First-principles data

| crystal | symmetry | system | method | result |
|---|---|---|---|---|
| AgZn2BO4 | I-42m | (100) surface, 4.7 Å film | LDA | ionization potential (IP) 6.6 eV |
| trigonal CdHg$_5$S$_2$Te$_4$ | P3m1 | substitutional Se impurity at the Te site (site 3 of 4), 1 of 12 replaced | N12-SX | theoretical energy separation between the highest filled and lowest empty states 0.000 eV |
| monoclinic Ge$_2$Si | P2/m | - | HSE | mean atomic volume 22 Å³ per atom |
| orthorhombic HfTi$_2$GeO$_8$ | Pmm2 | substitutional Si impurity at the Ge site, 1 of 4 replaced | MACE-MPA-0 (machine-learned potential) | substitutional energy -2.5 eV |